First-principles data

| Crystal | Space group | Theory | Result |
|---|---|---|---|
| Fm-3m Al(111) on Cmcm La3TaO7(100), fit 3 | - | r²SCAN+rVV10 | shortest distance across 1.70 Å; interface dipole 1.95 eV |
| Mg3Co2Ga7 | C2/c | r²SCAN | shear modulus 48 GPa; Young's modulus 121 GPa |